DFT results

MS-B86bl gives Mn₂Sn (P4/nmm) a density of states within about 0.2 eV of the Fermi level of 0.633 states/eV per atom, a spin polarisation near the Fermi level of -27.38 % and a largest spin moment on one atom of 3.728 μB.
HISS gives AuC₂Y (Amm2) (on the lattice of YRhC2) a density of states within about 0.2 eV of the Fermi level of 0.177 states/eV per atom and a mean Fermi velocity of 6.642 10⁵ m/s.